Computed values

F<sub>6</sub>FeNb (P-1, no. 2)
functional: r²SCAN+U
dν/dP of the highest-wavenumber mode: -6.5 cm-1/GPa
−∂ln ν/∂ln V for the topmost phonon mode: -0.11
minimum mode Grüneisen parameter γ<sub>min</sub> (ω ≥ 50 cm-1): -1.2
volumetric elastic modulus: 11 GPa